Simulation summary

When the Ge1 Ni1 Si1 (111) surface (F-43m, no. 216) is calculated with RPBE, the adsorption energy of H by RPBE is -0.10 eV.
When the Pr5 Si3 (001) surface (I4/mcm, no. 140) is calculated with RPBE, the adsorption energy of H by RPBE is -0.71 eV.
We ran RPBE on the (001) surface of Dy3Rh2Ga9 (Immm) and found that its adsorption energy of H by RPBE is -0.16 eV, its adsorption energy of OH by RPBE is -1.11 eV and its adsorption energy of H less that of OH by RPBE is 0.95 eV.
We ran RPBE on the Sb2 Sc3 Se1 (010) surface (Immm, no. 71) and found that its adsorption energy of H by RPBE is 0.42 eV.
When the Ca2 Cu3 (010) surface (Cmcm, no. 63) (slab: large) is calculated with RPBE, the adsorption energy of H by RPBE is -0.28 eV, the adsorption energy of S by RPBE is -2.67 eV and the adsorption energy of H less that of S by RPBE is 2.39 eV.
We ran RPBE on the zirconium monoboride (0001) surface (R-3m, no. 166) and found that its adsorption energy of H by RPBE is -1.06 eV, its adsorption energy of CH3 by RPBE is -0.21 eV and its adsorption energy of H less that of CH3 by RPBE is -0.85 eV.
When the Al1 Ir2 O6 (10-10) surface (P321, no. 150) is calculated with RPBE, the adsorption energy of H by RPBE is -1.20 eV.
When the (001) surface of Cu33Ag7 (P1) is calculated with RPBE (remark: relaxed again to a volume 8% larger than its try's), the adsorption energy of H by RPBE is -0.10 eV, the adsorption energy of OH by RPBE is -0.15 eV and the adsorption energy of H less that of OH by RPBE is 0.05 eV.